First-principles data

Task: estimate the DFT-r2SCAN result for the B-F pair, with B interstitial and F substituting off-center for Mo, in Mo (space group Im-3m) (108-site supercell) (remark: not checked against measurements; may include binding to the vacancy beside F; the interaction reaches far, so further shells and periodic images may matter; only an order of magnitude, with no vibrational entropy).
Answer: base-10 logarithm of the mass-action constant for pair formation at 100 °C (dilute solution, concentrations per host atom) 26.1 and base-10 logarithm of the mass-action constant for pair formation at 400 °C (dilute solution, concentrations per host atom) 14.3

Q: What does RPBE on rescaled r2SCAN geometries give for the Ge–C complex, with Ge substituting for Si and C sitting off-center in the Ni vacancy, in NiSi (space group Pnma) (MnP type structure, 96-site supercell) (remark: not checked against measurements; may include binding to the vacancy beside C; only an order of magnitude, with no vibrational entropy)?
A: The base-10 logarithm of the mass-action constant for pair formation at 100 °C (dilute solution, concentrations per host atom) is 2.6 and the base-10 logarithm of the mass-action constant for pair formation at 400 °C (dilute solution, concentrations per host atom) is 1.8.